Simulation summary

At the r²SCAN level, ordered AlP₀.₄Sb₀.₆ (I4̄m2) shows a cell volume per atom of 25.6 Å^3/atom.